DD-PBE0 on HSE06 geometries gives the Fe$_\text{Ga}$–Sn$_\text{Ga}$ center in hexagonal gallium nitride (charge 0, spin 2, about Cs symmetry, nucleus: Ga with 4 N at 1.92 to 1.96 Å, 3.08 Å from the atom with the most spin, mean of 2 alike) an e²qQ/h for ⁶⁹Ga of -7.38 MHz and a net unpaired spin inside the atomic Voronoi polyhedron of 0.006 electrons.